Computed values

Crystal; Space group; Case; Functional; Ionization potential (IP) [eV]
ordered PbSe0.5Te0.5(001) surface; P4/nmm, #129; 12.6 Å slab; PBEsol; 4.43